First-principles data

Within HSE, an O vacancy with added 2 H near the interface of Al-doped HfO2/SiO2 on Si(001) (0.5 Å into the amorphous SiO2 from interface 2, the first interface of SiO2 with HfO2) (remark: one site in one model; not checked against measurements) is found to have a binding energy (positive if bound) relative to 2 separate atoms of interstitial H 2.4 Å into the amorphous SiO2 (Fermi level at the VBM of Si) of -0.18 eV.